Calculated properties

We ran r²SCAN on HfGeS (P4/nmm) and found that its crystallographic density D_x is 9.02 g/cm3, its ΔE vs. competing phases is -42 meV atom⁻¹, its cohesive energy is 5.58 eV atom⁻¹ and its electronic density of states at the Fermi level N(E_F) is 0.13 per eV per atom. As measured, it has a density of 9.09 g/cm³ (tetragonal, X-ray density).